First-principles data

| formula | symmetry | method | modulus of rigidity (G) [GPa] | Young's modulus [GPa] |
|---|---|---|---|---|
| orthorhombic GaLiSe2 | - | DFT (r2SCAN) | 19 | 50 |
| InSb3Se6 | P21/m | r²SCAN+rVV10 | 17 | 42 |
| Ga2Zn3Ca3 | Cmcm | DFT (r2SCAN) | 29 | 73 |
| CrSeBr | Pmmn | r²SCAN+rVV10 | 24 | 58 |